DFT results

formula, symmetry, theory, result, experiment
Fr2AmO2F4, C2/m, r2SCAN meta-GGA, electron density of states mass 16 m_e; effective density of conduction states at 300 K 1.7e+21 per cm³; distance to the next conduction band of its spin 0.39 eV; distance to the conduction bottom of the other spin 0.91 eV; hole mass 35 m_e; hole density of states mass 14 m_e, -
Sr₆Y₂Al₄O₁₅, "C2, no. 5", r2SCAN meta-GGA, electron density of states mass 0.44 m_e; effective density of conduction states at 300 K 7.4e+18 per cm³; distance to the next conduction band 1.12 eV; hole mass 8.6 m_e; hole density of states mass 6.4 m_e; effective density of valence states at 300 K 4.1e+20 per cm³, -
matlockite-type lead fluorobromide, -, r2SCAN meta-GGA, electron density of states mass 0.42 m_e; effective density of conduction states at 300 K 6.8e+18 per cm³; distance to the next conduction band 1.54 eV; hole mass 1.1 m_e; hole density of states mass 1.1 m_e; effective density of valence states at 300 K 2.9e+19 per cm³, -
ordered Ge₀.₂₅Si₀.₇₅O₂, "P3₂21, no. 154", r2SCAN meta-GGA, electron density of states mass 0.55 m_e; effective density of conduction states at 300 K 1e+19 per cm³; distance to the next conduction band 1.33 eV; hole mass 12 m_e; hole density of states mass 12 m_e; effective density of valence states at 300 K 9.8e+20 per cm³, -
NaCa2TcN4, Pmn21, r2SCAN meta-GGA, electron density of states mass 3.4 m_e; effective density of conduction states at 300 K 1.6e+20 per cm³; distance to the next conduction band 0.00 eV; hole mass 5.7 m_e; hole density of states mass 13 m_e; effective density of valence states at 300 K 1.2e+21 per cm³, -
CdInGaTe2Se2, C2, r2SCAN+rVV10, electron density of states mass 0.17 m_e; effective density of conduction states at 300 K 1.7e+18 per cm³; distance to the next conduction band 1.09 eV; hole mass 0.41 m_e; hole density of states mass 0.68 m_e; effective density of valence states at 300 K 1.4e+19 per cm³, -
Cd₄BeTe₅, "I4̄, no. 82", r2SCAN+rVV10, electron density of states mass 0.12 m_e; effective density of conduction states at 300 K 1.1e+18 per cm³; distance to the next conduction band 2.06 eV; hole mass 0.60 m_e; hole density of states mass 1.5 m_e; effective density of valence states at 300 K 4.5e+19 per cm³, -
C₁₂H₁₇NS₂, "P2₁, no. 4", r2SCAN+rVV10, electron density of states mass 4.8 m_e; effective density of conduction states at 300 K 2.6e+20 per cm³; distance to the next conduction band 0.33 eV; hole mass 8.6 m_e; hole density of states mass 6.4 m_e; effective density of valence states at 300 K 4e+20 per cm³, -
Ba₃La₂Ti₂Nb₂O₁₅, "P3̄m1, no. 164", r2SCAN meta-GGA, electron density of states mass 3.5 m_e; effective density of conduction states at 300 K 1.6e+20 per cm³; distance to the next conduction band 0.00 eV; hole mass 4.7 m_e; hole density of states mass 11 m_e; effective density of valence states at 300 K 9.6e+20 per cm³, -
Y₄TiSi₂O₉F₆, "Cmcm, no. 63", r2SCAN meta-GGA, electron density of states mass 9.1 m_e; effective density of conduction states at 300 K 6.9e+20 per cm³; distance to the next conduction band 0.13 eV; hole mass 10 m_e; hole density of states mass 6.3 m_e; effective density of valence states at 300 K 3.9e+20 per cm³, -
MgInMoF₆, "P3̄1c, no. 163", r2SCAN+U, electron density of states mass 1.4 m_e; effective density of conduction states at 300 K 4.4e+19 per cm³; distance to the next conduction band of its spin 0.16 eV; distance to the conduction bottom of the other spin 0.17 eV; hole mass 2.5 m_e; hole density of states mass 2.4 m_e, -
CsLiHfSe3, P21/m, r2SCAN+rVV10, electron density of states mass 1.9 m_e; effective density of conduction states at 300 K 6.8e+19 per cm³; distance to the next conduction band 0.30 eV; hole mass 0.84 m_e; hole density of states mass 1.6 m_e; effective density of valence states at 300 K 5.1e+19 per cm³, -
Na4OI2, I4/mmm, r2SCAN meta-GGA, electron density of states mass 0.30 m_e; effective density of conduction states at 300 K 4.1e+18 per cm³; distance to the next conduction band 1.42 eV; hole mass 6.6 m_e; hole density of states mass 9.3 m_e; effective density of valence states at 300 K 7.1e+20 per cm³, -
Ra2PmRuO6, Fm-3m, r2SCAN meta-GGA, electron density of states mass 1.2 m_e; effective density of conduction states at 300 K 3.4e+19 per cm³; distance to the next conduction band of its spin 0.49 eV; hole mass 3.3 m_e; hole density of states mass 4.0 m_e; effective density of valence states at 300 K 2e+20 per cm³, -
europium thioaluminate, "Cccm, no. 66", r2SCAN meta-GGA, electron density of states mass 0.48 m_e; effective density of conduction states at 300 K 8.3e+18 per cm³; distance to the next conduction band of its spin 0.39 eV; distance to the conduction bottom of the other spin 0.40 eV; hole density of states mass 39 m_e; effective density of valence states at 300 K 6.2e+21 per cm³, -
KHoS₂, "R3̄m, no. 166", r2SCAN+rVV10, electron density of states mass 1.4 m_e; effective density of conduction states at 300 K 4e+19 per cm³; distance to the next conduction band 2.64 eV; hole mass 0.84 m_e; hole density of states mass 1.7 m_e; effective density of valence states at 300 K 5.3e+19 per cm³, -
Cs4NpPu3Se8, R-3m, r2SCAN+rVV10, electron density of states mass 12 m_e; effective density of conduction states at 300 K 1e+21 per cm³; distance to the next conduction band of its spin 0.00 eV; hole mass 6.8 m_e; hole density of states mass 6.6 m_e; effective density of valence states at 300 K 4.2e+20 per cm³, -
Tl3DyY2Se6, C2/m, r2SCAN+rVV10, electron density of states mass 3.3 m_e; effective density of conduction states at 300 K 1.5e+20 per cm³; distance to the next conduction band 0.01 eV; hole mass 0.28 m_e; hole density of states mass 0.31 m_e; effective density of valence states at 300 K 4.3e+18 per cm³, -
silicon carbide, "P6₃mc, no. 186", r2SCAN meta-GGA, electron density of states mass 0.98 m_e; effective density of conduction states at 300 K 2.4e+19 per cm³; distance to the next conduction band 0.00 eV; hole mass 1.4 m_e; hole density of states mass 2.3 m_e; effective density of valence states at 300 K 8.9e+19 per cm³, "SiC (4H, P63mc): hole mass = 1 m_e (300 K)"
C10H9N3OS, P-1, r2SCAN+rVV10, electron density of states mass 12 m_e; effective density of conduction states at 300 K 1.1e+21 per cm³; distance to the next conduction band 0.01 eV; hole mass 8.8 m_e; hole density of states mass 9.6 m_e; effective density of valence states at 300 K 7.5e+20 per cm³, -
SrPbSe₂, "P4/mmm, no. 123", r2SCAN+rVV10, electron density of states mass 0.35 m_e; effective density of conduction states at 300 K 5.1e+18 per cm³; distance to the next conduction band 0.31 eV; hole mass 0.18 m_e; hole density of states mass 0.28 m_e; effective density of valence states at 300 K 3.6e+18 per cm³, -
MgPt₃(SO₄)₆, "R3, no. 146", r2SCAN meta-GGA, electron density of states mass 23 m_e; effective density of conduction states at 300 K 2.8e+21 per cm³; distance to the next conduction band of its spin 0.00 eV; distance to the conduction bottom of the other spin 0.01 eV; hole mass 45 m_e; hole density of states mass 14 m_e, -
ZnFeSnO4, Imma, r2SCAN+U, electron density of states mass 0.28 m_e; effective density of conduction states at 300 K 3.7e+18 per cm³; distance to the next conduction band of its spin 2.55 eV; hole mass 11 m_e; hole density of states mass 12 m_e; effective density of valence states at 300 K 1.1e+21 per cm³, -
barium chloroiodide, "Pnma, no. 62", r2SCAN+rVV10, electron density of states mass 0.51 m_e; effective density of conduction states at 300 K 9.2e+18 per cm³; distance to the next conduction band 0.60 eV; hole mass 1.5 m_e; hole density of states mass 1.6 m_e; effective density of valence states at 300 K 5.2e+19 per cm³, -
Li₆Zr₆HCl₁₈, "P1, no. 1", r2SCAN meta-GGA, electron density of states mass 5.2 m_e; effective density of conduction states at 300 K 2.9e+20 per cm³; distance to the next conduction band of its spin 0.67 eV; distance to the conduction bottom of the other spin 0.62 eV; hole mass 40 m_e; hole density of states mass 13 m_e, -
RbKCoO3, P21/m, r2SCAN+U, electron density of states mass 6.9 m_e; effective density of conduction states at 300 K 4.6e+20 per cm³; distance to the next conduction band of its spin 0.95 eV; hole mass 8.6 m_e; hole density of states mass 11 m_e; effective density of valence states at 300 K 9.1e+20 per cm³, -
YbZrSi2O7, C2, r2SCAN meta-GGA, electron density of states mass 2.4 m_e; effective density of conduction states at 300 K 9.3e+19 per cm³; distance to the next conduction band 0.21 eV; distance to the next valence band 0.01 eV, -
RbHgNpTe3, Cmcm, r2SCAN+rVV10, electron density of states mass 0.21 m_e; effective density of conduction states at 300 K 2.3e+18 per cm³; distance to the next conduction band of its spin 0.60 eV; distance to the conduction bottom of the other spin 0.06 eV; hole mass 0.59 m_e; hole density of states mass 0.82 m_e, -
Pr2CoTiO6, P21/c, r2SCAN+U, electron density of states mass 4.7 m_e; effective density of conduction states at 300 K 2.5e+20 per cm³; distance to the next conduction band of its spin 0.00 eV; hole mass 5.9 m_e; hole density of states mass 10 m_e; effective density of valence states at 300 K 8.1e+20 per cm³, -
Na₂Al₂SnS₆, "C2/m, no. 12", r2SCAN meta-GGA, electron density of states mass 2.1 m_e; effective density of conduction states at 300 K 7.4e+19 per cm³; distance to the next conduction band 1.54 eV; hole mass 0.72 m_e; hole density of states mass 4.7 m_e; effective density of valence states at 300 K 2.6e+20 per cm³, -
Na3Li3CdCl8, R-3m, r2SCAN meta-GGA, electron density of states mass 0.52 m_e; effective density of conduction states at 300 K 9.4e+18 per cm³; distance to the next conduction band 1.83 eV; hole mass 3.1 m_e; hole density of states mass 11 m_e; effective density of valence states at 300 K 9.2e+20 per cm³, -
Tl₃Ce₂PrS₆, "C2/m, no. 12", r2SCAN+rVV10, electron density of states mass 7.8 m_e; effective density of conduction states at 300 K 5.4e+20 per cm³; distance to the next conduction band of its spin 0.00 eV; distance to the conduction bottom of the other spin 0.31 eV; hole density of states mass 13 m_e; effective density of valence states at 300 K 1.2e+21 per cm³, -